Simulation summary

Crystal, Space group, Theory, Cell volume per atom [A^3/atom]
sillenite FeBi25O40, No. 195, r²SCAN+U, 16.3
Sc3Co2IrSn3, P-62m, r2SCAN, 18.4
ordered Zr0.5Ti1.5Ru, No. 123, r2SCAN, 16.2
PtNi3Sr2Sb4, No. 115, r2SCAN, 21.3
BaCaAu2As2, P-3m1, r2SCAN, 24.8
ordered LaSb0.8P0.2, No. 139, r²SCAN+rVV10, 33.4
AgPd12Fe3, No. 123, r2SCAN, 14.7
GaRhCa2, No. 160, r²SCAN+rVV10, 28.1
Zn2AgSr2, No. 12, r2SCAN, 28.1
Mn2NiSe4, No. 12, r2SCAN, 19.0
RhSc2Y, No. 71, r2SCAN, 22.5
RaOHCl, No. 62, r2SCAN, 19.6